DFT results

| Compound | System | Theory | Remark | ¹⁷O quadrupole coupling C_Q (eQV_zz/h) [MHz] | Asymmetry parameter of the nuclear quadrupole interaction |
|---|---|---|---|---|---|
| a-InGaZnO4 | O atom (neighbours Zn at 1.91 Å (which has 4 O), Zn at 2.01 Å (5 O), In at 2.18 Å (5 O), In at 2.32 Å (6 O); 1.87 Å from the defect) at an O vacancy holding one H (charge +1; as H on metal; the missing O was bonded to 1 In, 1 Ga and 1 Zn; nearest metals In at 1.9 Å, Ga at 2.3 Å, Zn at 2.4 Å, In at 2.8 Å and In at 3.4 Å) | r2SCAN meta-GGA | such values missed their lab check; a learned potential made the glass | 2.27 | 0.41 |